| crystal | system | theory | result |
|---|---|---|---|
| intermediate of the aqueous GeH2(SiH3)-SiH3 + OH⁻ reaction (Ge–Si cleavage, SiGe cluster model) | no further explicit waters, etchant at 1 mol/L, direct path with no adduct; at this point: with the bond broken and a new group on the center | B3LYP-D4/C-PCM | internuclear distance of the scissile Ge–Si bond to the leaving group 4.114 Å; Ge–O bond distance (new bond) 1.825 Å; angle of the new bond relative to the bond to the leaving group 53 ° |
| TS for Ge-Si bond rupture in GeH2(SiH3)-SiH3 (cluster model of SiGe) by aqueous HF2⁻ | 6 further explicit waters, etchant at 1 mol/L, direct path with no adduct; at this point: Si-F forms, Ge-F forms, Ge-Si breaks and H transfer | B3LYP-D4/C-PCM | internuclear distance of the scissile Ge–Si bond to the leaving group 3.261 Å; magnitude of the imaginary wavenumber 506 cm⁻¹; forming Ge–F bond distance 1.888 Å; angle of the bond being formed to the leaving-group bond 168 ° |
| intermediate for Ge-Si bond breaking in Ge(SiH3)3-SiH3, a molecular cluster model of SiGe, under acid hydrolysis by H3O⁺ in water | 3 further explicit waters, etchant at 1 mol/L, dissociative path; at this point: with the bond broken and nothing in its place | B3LYP-D4/C-PCM | internuclear distance of the scissile Ge–Si bond to the leaving group 3.111 Å |
| third transition state of the Ge-Si bond rupture mechanism in the wet etching of SiGe by aqueous OH⁻ (cluster model Ge(SiH3)(OH)2-SiH3) | no further explicit waters, etchant at 1 mol/L, associative path; at this point: H transfer | B3LYP-D4/C-PCM | internuclear distance of the scissile Ge–Si bond to the leaving group 4.060 Å; magnitude of the imaginary wavenumber 1271 cm⁻¹ |
| reaction intermediate of Ge–Si bond hydrolysis by water in Ge(SiH3)(OH)2-SiH3, a molecular cluster representing SiGe, in aqueous solution | 6 further explicit waters, in pure water, direct path with no adduct; at this point: with the bond broken and a new group on the center | B3LYP-D4/C-PCM | internuclear distance of the scissile Ge–Si bond to the leaving group 4.216 Å |
| first activated complex in the wet oxidation of the Ge-Si bond of SiGe cluster Ge(OH)F2-SiH3 by HO2⁻ in aqueous solution | 3 further explicit waters, etchant at 1 mol/L, multistep oxidation; at this point: Ge-O forms and 2 H transfers | B3LYP-D4/C-PCM | internuclear distance of the scissile Ge–Si bond to the leaving group 2.388 Å; magnitude of the imaginary wavenumber 294 cm⁻¹; forming Ge–O bond distance 2.785 Å; angle of the bond being formed to the leaving-group bond 72 ° |
| third intermediate in the aqueous oxidation of the Ge-Si bond of GeH(OH)2-SiH3 (a cluster model of SiGe) by H2O2 with HCl | 3 further explicit waters, etchant at 1 mol/L, its parts already together, multistep oxidation; at this point: with the bond broken and nothing in its place | B3LYP-D4/C-PCM | internuclear distance of the scissile Ge–Si bond to the leaving group 5.225 Å |
| TS1 for Ge-Si cleavage of GeH(OH)2-SiH3 (SiGe cluster model) by HF + H3O⁺ in aqueous solution | 3 further explicit waters, etchant at 1 mol/L, its parts already together, associative path; at this point: Ge-F forms and 2 H transfers | B3LYP-D4/C-PCM | internuclear distance of the scissile Ge–Si bond to the leaving group 2.388 Å; magnitude of the imaginary wavenumber 170 cm⁻¹; forming Ge–F bond distance 2.244 Å; angle of the bond being formed to the leaving-group bond 82 ° |
| second transition state (TS2) of Ge–Si bond oxidation by the HO2⁻ anion in water, GeH2(SiH3)–SiH3 SiGe model cluster | 4 further explicit waters, etchant at 1 mol/L, multistep oxidation; at this point: Ge-Si breaks | B3LYP-D4/C-PCM | internuclear distance of the scissile Ge–Si bond to the leaving group 3.205 Å; magnitude of the imaginary wavenumber 67 cm⁻¹ |
| the first intermediate in the aqueous oxidation of the Ge-Si bond of GeH(OH)2-SiH3 (a cluster model of SiGe) by H2O2 with HF | 3 further explicit waters, etchant at 1 mol/L, its parts already together, multistep oxidation; at this point: with the bond broken and nothing in its place | B3LYP-D4/C-PCM | internuclear distance of the scissile Ge–Si bond to the leaving group 5.322 Å |
| second intermediate (Int2) for OH⁻ attack on Ge(SiH3)(OH)2-SiH3 (a cluster representing SiGe) leading to Ge–Si bond rupture in water | 2 further explicit waters, etchant at 1 mol/L, associative path; at this point: with the bond broken and a new group on the center | B3LYP-D4/C-PCM | internuclear distance of the scissile Ge–Si bond to the leaving group 4.107 Å |